First-principles data

compound & symmetry & system & method & remark & result \\
\hline
Al$_{2}$Rh$_{3}$Nb & P4/mmm, #123 & - & PBEsol & - & heat of formation -0.90 eV atom⁻¹ \\
In$_{3}$AlTe$_{4}$ & I422, #97 & - & LAK & doubtful: it includes the strain energy of another functional's geometry & heat of formation -0.17 eV atom⁻¹ \\
Ba$_{4}$SSe$_{3}$ & R$\bar{3}$m, #166 & - & PBEsol & without LO-TO splitting & ω$_{max}$(Γ) 210 cm⁻¹ \\
CuAg$_{2}$PSe$_{4}$ & I$\bar{4}$, #82 & - & LDA & - & heat of formation -0.07 eV atom⁻¹ \\
Al$_{4}$Nb$_{2}$La & I4/mmm, #139 & - & WC & - & DOS within ~0.2 eV of E$_{F}$ 0.823 states/eV per atom \\
In$_{3}$AgLa & I4mm, #107 & - & BEEF-vdW & - & DOS within ~0.2 eV of E$_{F}$ 0.347 states/eV per atom \\
Cd3Zn2Te5 & R3m & - & Stillinger-Weber (force field) & without LO-TO splitting & ω$_{max}$(Γ) 266 cm⁻¹ \\
HgRb$_{2}$GeSe$_{4}$ & I$\bar{4}$2m, #121 & -1% (100) biaxial strain & rSCAN & - & volume 29.7 Å^3/atom \\
Pb3P4 & P-43m & - & PET-OMAD-S (machine-learned potential) & - & lowest zone-center optical phonon frequency (negative if imaginary) 45.86 cm⁻¹ \\
MnAuO$_{2}$ & C2/m, #12 & in the AgMnO$_{2}$ lattice & PBEsol+SOC & - & magnetic moment 0.99 μB/atom \\
InB$_{3}$N$_{4}$ & Cm, #8 & - & r²SCAN & - & a 9.477 angstrom; cell length b 2.654 angstrom; lattice parameter c 5.710 angstrom; ρ$_{calc}$ 4.858 g/cm³; mean NN distance 1.567 angstrom; ∠(a, c) of the conventional cell 104.6 ° \\
Cd$_{6}$Te$_{3}$S$_{2}$Se & Cm, #8 & - & LDA & doubtful: it includes the strain energy of another functional's geometry & heat of formation -0.45 eV atom⁻¹ \\
GaIn$_{2}$SbAs$_{2}$ & Imm2, #44 & - & PBEsol & - & lowest zone-center optical phonon frequency (negative if imaginary) 50.99 cm⁻¹; average κ$_{L}$ at room temperature 13.45 W/m-K; isotopically pure lattice thermal conductivity κ$_{pure}$ at room temperature, averaged over x, y and z 13.52 W/m-K \\
NiPd$_{2}$Sc$_{3}$ & P4/mmm, #123 & - & r²SCAN & - & ρ$_{calc}$ 6.574 g/cm³; mean NN distance 2.791 angstrom; a 3.221 angstrom; lattice parameter c 9.894 angstrom; Ni-site bond length averaged over the 8 nearest neighbours 2.749 angstrom \\
LiNa$_{4}$I$_{5}$ & R$\bar{3}$m, #166 & - & PBEsol & - & CBM effective mass 0.26 m_0 \\
SnSiP2 & I-42d & - & PBEsol & - & lowest zone-center optical phonon frequency (negative if imaginary) 56.32 cm⁻¹ \\